With HSE06 hybrid DFT, we obtain for Ge on Si's site next to P on Si's site in β-Si3N4 (space group P63/m) (net spin 0 μB at charge -1 and 1 μB at charge -2, in a metastable form at charge -2) (remark: it has rearranged away from the named sites; one charge is never the lowest (negative U); such energies were too low in their lab check) a vertical photoionization energy for electron emission from charge state -2 of 1.86 eV and a vertical transition energy for radiative hole capture, initial charge state -2 of 3.91 eV.